Computed values

PBEsol predicts that C substituting for O in a TiN(001)/monoclinic HfO2(010)/TiN(001) stack carrying 3.7 extra O atoms per nm² (2.2 Å from the outermost atomic plane of the electrode at interface 1, coordinated by 2 Hf and 1 Ti, 9.4×10¹³ cm⁻²) (remark: one site in one model; not checked against measurements) has a formation energy at the electrode's Fermi level (against graphite and O2 molecules) of 6.87 eV.

HSE06 gives the La_Si substitution in the W(110)/amorphous SiO2/W(110) sandwich containing 1.8 extra O per nm² (within the amorphous SiO2 layer, d = 9.5 Å from the electrode's outermost plane, interface 1, 4 O neighbours, 8.8×10¹³ cm^-2) (remark: one site in one model; a lone defect's would differ; a hybrid's energy for a metal is a doubtful reference; not checked against measurements) a formation energy at the electrode's Fermi level (against double hcp La and Si) of 0.54 eV.

LAK predicts that an O vacancy in a stack of orthorhombic Hf0.5Zr0.5O2 between TiN(111) electrodes (orthorhombic Hf0.5Zr0.5O2 side of interface 2, 8.6 Å from the outer electrode plane, site with 2 Hf and 1 Zr nearest neighbors, sheet density 6.3×10¹³ cm⁻²) (remark: one site in one model; far spins add noise; not checked against measurements) has a formation energy at the electrode's Fermi level (against O2 molecules) of 6.60 eV, a scavenging energy to move this site's O into the electrode (negative if favourable) (between the electrode's inner atoms) of 8.10 eV, a scavenging energy to move this site's O into the electrode (negative if favourable) (in a vacancy of N that the electrode already has) of 1.84 eV and an energy to move this site's O to the nearer interface (negative if favourable) of 0.81 eV.

r2SCAN gives oxygen vacancy in TiN(001)/amorphous Ta2O5/TiN(001) capacitor stack with 5.2 nm⁻² of additional oxygen (within the amorphous Ta2O5 layer, d = 8.4 Å from the electrode's outermost plane, interface 2, 3 Ta neighbours, 8.6×10¹³ cm^-2) (remark: one site in one model; includes a wider rearrangement of the stack; a lone defect's would differ; not checked against measurements) a formation energy at the electrode's Fermi level (against O2 molecules) of 2.79 eV, a scavenging energy to move this site's O into the electrode (negative if favourable) (on an inner site of the electrode's N, which is pushed towards the interface or into it) of 2.96 eV, a scavenging energy to move this site's O into the electrode (negative if favourable) (in a vacancy of N that the electrode already has) of -1.93 eV and an energy to move this site's O to the nearer interface (negative if favourable) of -0.12 eV.

r2SCAN gives W(110)/m-HfO2(010)/W(110) stack with an interstitial O (d = 1.7 Å from the electrode's outermost plane, interface 1, 9.4×10¹³ cm^-2) (remark: one site in one model; not checked against measurements) a formation energy at the electrode's Fermi level (against O2 molecules) of -5.07 eV.

PBEsol gives the Al_Si substitution in the Ru(0001)/amorphous SiO2/Ru(0001) sandwich containing 1.1 extra O per nm² (interface 1, 2.6 Å from the electrode's outer plane, site bound to 4 O, 10.5×10¹³ /cm²) (remark: one site in one model; not checked against measurements) a formation energy at the electrode's Fermi level (against fcc Al and Si) of -0.35 eV.

LAK gives interstitial N in a stack of orthorhombic Hf0.5Zr0.5O2 between W(001) electrodes with 6.0 more O per nm² (in the terminating plane of the electrode at interface 1, density 7.5×10¹³ cm⁻²) (remark: one site in one model; far spins add noise; not checked against measurements) a formation energy at the electrode's Fermi level (against N2 molecules) of -1.46 eV.

r2SCAN predicts that TiN(001)/a-Al2O3/TiN(001) stack with an interstitial H (d = 1.1 Å from the electrode's outermost plane, interface 1, 8.6×10¹³ cm^-2) (remark: one site in one model; not checked against measurements) has a formation energy at the electrode's Fermi level (against H2 molecules) of 0.95 eV.